Computed values

hexagonal titanium arsenide (TiAs) (P6₃/mmc) by r²SCAN+rVV10 → D(E) averaged from about 0.2 eV below to about 0.2 eV above EF 0.465 states/eV per atom